Computed values

DD-r2SCANH with spin-orbit coupling gives orthorhombic strontium lutetium scandium oxide SrLuScO4 (Cmc2_1) a calculated band-gap energy of 5.60 eV.
phonons alone in r2SCAN, at 300 K predicts that hexagonal lanthanum platinum antimonide LaPtSb (P6_3mc) has a r2SCAN electron mean free path at 300 K of 11.7 nm.
r2SCAN meta-GGA gives rhombohedral sodium bismuth fluoride NaBiF6 (R-3) a crystal density of 4.59 g cm⁻³, an energy above the convex hull of competing phases of -79 meV/atom and an E_coh per atom of 3.42 eV/atom.
HSE06 hybrid DFT gives monoclinic thallium mercury sulfide Tl2HgS2 (P2_1/c) a calculated direct band gap of 2.03 eV and a calculated band gap with SOC of 1.46 eV.
r2SCAN meta-GGA predicts that orthorhombic Lu(BF4)F2 (Pnma) has a net magnetic moment μ of 0.00 Bohr magnetons per atom.
DFT (PBEsol) gives cubic magnesium phosphide Mg2P (Fm-3m) (wavelength: 532, thickness: 10) an a* value of -18, a color coordinate b* of 52, a CIELAB chroma C*_ab of 55, a fraction of incident solar radiation absorbed by a flat surface of 34 %, a visible light transmittance of a film 10 nm thick of 58 % and a spectral width of the hyperbolic region of 0.00 eV.
HSE06+D3 predicts that trigonal thorium magnesium carbide ThMg2C2 (P-3m1) has a volume per atom of 15.0 Å³ per atom.
r2SCAN+rVV10 predicts that RbHSe (Pmc21) has a ΔE_f of -0.84 eV/atom.
HSE06 hybrid DFT gives monoclinic ordered Ga0.8Al0.2Sb0.2P0.8 (Cm) a calculated direct band gap of 1.58 eV, a crystal density of 4.18 g cm⁻³ and an energy above the convex hull of competing phases of 40 meV/atom.
r2SCAN meta-GGA gives Li2SrSiO4 (P3121) a r2SCAN electronic dielectric constant of 2.83.
DFT (PBEsol) gives hexagonal thorium zinc silicide ThZnSi (P-6m2) a net magnetic moment μ of 0.00 Bohr magnetons per atom.
r2SCAN meta-GGA predicts that rhombohedral Ti2MoP2H2 (R-3m) has a net magnetic moment μ of 0.00 Bohr magnetons per atom.
r2SCAN meta-GGA gives rhombohedral thallium lutetium fluoride TlLuF6 (R-3) a ΔE_f of -3.13 eV/atom.
HSE06 hybrid DFT predicts that hexagonal LaCl3 (P63/m) has a ΔE_f of -2.64 eV/atom. As measured, it has a formation enthalpy of -255.91 kcal/mol, or -2.7743 eV/atom (298 K, solution calorimetry).
vdW-DF3-opt2 predicts that monoclinic tantalum arsenide TaAs2 (C2/m) has a volume per atom of 18.0 Å³ per atom.
r2SCAN+U predicts that Li4Cr3MoO8 (R-3m) has a ΔE_f of -2.31 eV/atom.